Sc5Au4Al (P4/mmm) by r²SCAN → Sc 3d contribution to N(EF) in states per eV per Sc atom 0.76, Au 5d contribution to N(EF) in states per eV per Au atom 0.099, Al 3p contribution to N(EF) in states per eV per Al atom 0.24
Au8La3Sn3 (C2/m) by r²SCAN → La 5d contribution to N(EF) in states per eV per La atom 0.65, La 4f contribution to N(EF) in states per eV per La atom 0.10, Au 5d contribution to N(EF) in states per eV per Au atom 0.077, Sn 5s contribution to N(EF) in states per eV per Sn atom 0.047, Sn 5p contribution to N(EF) in states per eV per Sn atom 0.42
Al2CaGa2Y (P-3m1) by r²SCAN → Ca 3d contribution to N(EF) in states per eV per Ca atom 0.32, Y 4d contribution to N(EF) in states per eV per Y atom 0.56, Ga 4s contribution to N(EF) in states per eV per Ga atom 0.009, Ga 4p contribution to N(EF) in states per eV per Ga atom 0.19, Al 3p contribution to N(EF) in states per eV per Al atom 0.29
AlCaSn (P63/mmc) by r²SCAN → Ca 3d contribution to N(EF) in states per eV per Ca atom 0.13, Al 3p contribution to N(EF) in states per eV per Al atom 0.069, Sn 5s contribution to N(EF) in states per eV per Sn atom 0.015, Sn 5p contribution to N(EF) in states per eV per Sn atom 0.057
NS3Se4Y8 (R-3m) by r²SCAN → Y 4d contribution to N(EF) in states per eV per Y atom 0.62, N 2p contribution to N(EF) in states per eV per N atom 0.059, Se 4p contribution to N(EF) in states per eV per Se atom 0.084, S 3p contribution to N(EF) in states per eV per S atom 0.051
Cr3V2 (I4/mmm) by r²SCAN → V 3d contribution to N(EF) in states per eV per V atom 0.90, Cr 3d contribution to N(EF) in states per eV per Cr atom 0.46
CuAuSn (I4/mmm) by r²SCAN → Cu 3d contribution to N(EF) in states per eV per Cu atom 0.081, Au 5d contribution to N(EF) in states per eV per Au atom 0.084, Sn 5s contribution to N(EF) in states per eV per Sn atom 0.082, Sn 5p contribution to N(EF) in states per eV per Sn atom 0.42
La4Pd15Sc (P4/mmm) by r²SCAN → La 5d contribution to N(EF) in states per eV per La atom 0.35, La 4f contribution to N(EF) in states per eV per La atom 0.028, Sc 3d contribution to N(EF) in states per eV per Sc atom 0.29, Pd 4d contribution to N(EF) in states per eV per Pd atom 0.066
GaLa2Rh (P21/m) by r²SCAN → La 5d contribution to N(EF) in states per eV per La atom 0.73, La 4f contribution to N(EF) in states per eV per La atom 0.094, Rh 4d contribution to N(EF) in states per eV per Rh atom 0.24, Ga 4s contribution to N(EF) in states per eV per Ga atom 0.065, Ga 4p contribution to N(EF) in states per eV per Ga atom 0.63
Al2ScSi (I4/mmm) by r²SCAN → Sc 3d contribution to N(EF) in states per eV per Sc atom 0.46, Al 3p contribution to N(EF) in states per eV per Al atom 0.17, Si 3p contribution to N(EF) in states per eV per Si atom 0.15
Pt3GaB (P21/m) by r²SCAN → Pt 5d contribution to N(EF) in states per eV per Pt atom 0.18, Ga 4s contribution to N(EF) in states per eV per Ga atom 0.057, Ga 4p contribution to N(EF) in states per eV per Ga atom 0.19, B 2p contribution to N(EF) in states per eV per B atom 0.16
iron arsenic sulfide (Pmn21) by r²SCAN → Fe 3d contribution to N(EF) in states per eV per Fe atom 0.13, As 4s contribution to N(EF) in states per eV per As atom 0.00, As 4p contribution to N(EF) in states per eV per As atom 0.044, S 3p contribution to N(EF) in states per eV per S atom 0.080
Fe3Mn (Pm-3n) by r²SCAN → Mn 3d contribution to N(EF) in states per eV per Mn atom 0.30, Fe 3d contribution to N(EF) in states per eV per Fe atom 0.31
HfMgNiPt (F-43m) by r²SCAN → Hf 5d contribution to N(EF) in states per eV per Hf atom 0.63, Ni 3d contribution to N(EF) in states per eV per Ni atom 0.47, Pt 5d contribution to N(EF) in states per eV per Pt atom 0.23
Co10Ga5Mn4Ti (R-3m) by r²SCAN → Ti 3d contribution to N(EF) in states per eV per Ti atom 0.28, Mn 3d contribution to N(EF) in states per eV per Mn atom 0.39, Co 3d contribution to N(EF) in states per eV per Co atom 0.52, Ga 4s contribution to N(EF) in states per eV per Ga atom 0.022, Ga 4p contribution to N(EF) in states per eV per Ga atom 0.17
AgCu4Ge3La2 (P-4m2) by r²SCAN → La 5d contribution to N(EF) in states per eV per La atom 0.52, La 4f contribution to N(EF) in states per eV per La atom 0.083, Cu 3d contribution to N(EF) in states per eV per Cu atom 0.11, Ag 4d contribution to N(EF) in states per eV per Ag atom 0.045, Ge 4s contribution to N(EF) in states per eV per Ge atom 0.020, Ge 4p contribution to N(EF) in states per eV per Ge atom 0.35